Crystal & Symmetry & System & Method & Remark & Result & measured \\
\hline
Ca2PdNiZn & Imm2 & at 5 GPa & PBEsol & - & lowest optical phonon frequency at Γ (imaginary shown as negative) 106.8 cm-1 & - \\
orthorhombic HgP$_2$ & Pna2$_1$ & - & r2SCAN & - & average volume per atom 23.1 A^3/atom & - \\
monoclinic Pt$_{10}$TaHf & C2/m & -3% (001) biaxial strain, out-of-plane dimension fixed & r2SCAN & - & mean distance to the closest neighbouring atom 2.706 Å; smallest first-neighbour distance of platinum 2.683 Å; largest Pt–ligand distance in the first coordination shell 2.859 Å & - \\
wurtzite MgTe & P63mc & - & HSE06 & - & theoretical VBM–CBM gap 3.31 eV & band gap = 3.49 eV (β, wurtzite, direct) \\
orthorhombic Ga$_3$V$_2$Ti & Cmmm & ε_[010] = +1.2%, uniaxial & r2SCAN & - & cell parameter a 3.766 Å; b lattice parameter 11.44 Å; lattice parameter c 3.985 Å; ρ 6.945 g/cm^3; mean distance to the closest neighbouring atom 2.649 Å; smallest first-neighbour distance of gallium 2.657 Å & - \\
orthorhombic V$_2$TaC$_2$ & Immm & - & LDA & - & DOS within ~0.2 eV of E$_F$ 0.482 states/eV per atom & - \\
rhombohedral Ga$_5$Mg & R32 & - & HSE06 & - & DOS within ~0.2 eV of E$_F$ 0.343 states/eV per atom & - \\
Ge2SSeTe2 & P3m1 & - & LDA & - & DOS within ~0.4 eV of E$_F$ 0.510 states/eV per atom & - \\
tetragonal ordered Ge$_{0.75}$Si$_{0.25}$ & P$\bar{4}$m2 & at 8 GPa & PBEsol & - & average volume per atom 20.1 A^3/atom & - \\
Ba4GeP & P4/mmm & +3.6% shear strain between [110] and [001] & r²SCAN+SOC & - & DOS within ~0.2 eV of E$_F$ 0.627 states/eV per atom; strain energy per atom 1.188 meV atom⁻¹; shear stress 0.265 GPa & - \\
triclinic ScYLa$_2$O$_6$ & P1 & - & SG4 & - & excess enthalpy over a mechanical mixture of R$\bar{3}$ Y$_3$ScO$_6$ and R$\bar{3}$ La$_3$ScO$_6$ 10.66 meV atom⁻¹ & - \\
ZrSi2C3 & P3m1 & - & r2SCAN & without LO-TO splitting & highest-frequency Γ mode without LO–TO splitting 906 cm-1 & - \\
tetragonal AgLaF$_4$ & P4/mmm & - & PBEsol & - & average volume per atom 15.6 A^3/atom & - \\
tetragonal Ga$_4$P$_2$AsSb & P$\bar{4}$m2 & - & r2SCAN & - & harmonic average of the effective mass of holes over crystal directions 0.155 m₀ & - \\
monoclinic Nb$_2$W$_2$Si$_3$Ge & Pm & - & PET-OMAD-S (machine-learned potential) & - & lowest optical phonon frequency at Γ (imaginary shown as negative) 81.12 cm-1 & - \\
orthorhombic B$_2$NP & Pmn2$_1$ & at 9 GPa & r2SCAN & without LO-TO splitting & highest-frequency Γ mode without LO–TO splitting 1031 cm-1 & - \\
monoclinic SnCsH & P2$_1$/m & - & TASK & - & harmonic average of the effective mass of holes over crystal directions 1.535 m₀ & - \\
triclinic ZrTa$_4$ & P$\bar{1}$ & - & LAK & - & DOS within ~0.4 eV of E$_F$ 1.253 states/eV per atom & - \\
trigonal GaGeP & P3m1 & - & PBEsol & - & E$_f$ -0.24 eV atom⁻¹ & - \\
CuAlF6 & R-3 & - & SevenNet-0 (machine-learned potential) & - & isotropic shear modulus μ (Hill approximation) 35.41 GPa; Young's modulus E in the Hill approximation 77.89 GPa; c$_{11}$ 71.56 GPa; c$_{12}$ -9.32 GPa; c$_{13}$ 23.42 GPa; c$_{33}$ 92.43 GPa & - \\
tetragonal Zn$_3$Ni$_2$Rh & P4/mmm & - & r2SCAN & - & cell parameter a 2.925 Å; lattice parameter c 8.521 Å; ρ 9.482 g/cm^3; mean distance to the closest neighbouring atom 2.495 Å & - \\
hexagonal CdSrOTe & P6$_3$mc & - & SevenNet-l3i5 (machine-learned potential) & - & isotropic shear modulus μ (Hill approximation) 18.80 GPa; Young's modulus E in the Hill approximation 49.05 GPa; c$_{11}$ 72.44 GPa; c$_{12}$ 33.47 GPa; c$_{13}$ 27.44 GPa; c$_{33}$ 58.00 GPa & - \\
Na3Ba2CaP2Bi & Amm2 & - & AM05 & - & CBM effective mass 0.17 m₀ & - \\
rhombohedral AlZn$_3$Ni$_3$ & R$\bar{3}$m & - & r²SCAN+rVV10 & - & E$_f$ -0.27 eV atom⁻¹ & - \\
tetragonal GaIn$_2$P$_3$ & I$\bar{4}$m2 & at 8 GPa & GW (G0W0@r²SCAN) & - & theoretical lowest direct bandgap 2.167 eV & - \\
MgK$_2$ZnH$_5$F & I4mm & - & HSE06 & doubtful: the cell and its end members may not have kept one structure & excess enthalpy over a mechanical mixture of Fm$\bar{3}$m MgK$_2$ZnF$_6$ and Fm$\bar{3}$m MgK$_2$ZnH$_6$ -8.012 meV atom⁻¹ & - \\
orthorhombic Zn$_3$PdNi$_2$Sc$_6$ & Cmmm & - & r2SCAN & - & longitudinal wave speed c$_L$ in a polycrystal 5.418 km/s; aggregate shear-wave velocity V$_S$ 2.962 km/s; Θ$_D$ (elastic) 379.3 K & - \\
monoclinic AlGa$_2$InP$_3$Sb & Cm & - & SG4 & - & E$_f$ -0.20 eV atom⁻¹ & - \\
thortveitite-type Sc$_2$Si$_2$O$_7$ & - & (001) plane strained biaxially by -1.2% & r2SCAN & - & static k value 9.6 & - \\
cubic RhW$_2$ & Fd$\bar{3}$m & - & HISS & - & DOS within ~0.2 eV of E$_F$ 0.397 states/eV per atom; isotropic shear modulus μ (Hill approximation) 100.5 GPa; Young's modulus E in the Hill approximation 268.5 GPa; c$_{11}$ 389.2 GPa; c$_{12}$ 214.5 GPa; c$_{44}$ 110.3 GPa & - \\
hexagonal Zn$_4$YAl & P6/mmm & - & MS2 & - & average volume per atom 17.0 A^3/atom & - \\
rhombohedral MnCd$_3$Se$_4$ & R3m & - & r²SCAN+rVV10 & not the ground state & harmonic average of the effective mass of holes over crystal directions 0.288 m₀; largest local spin magnetic moment μ$_{spin}$ 4.491 μ_B & - \\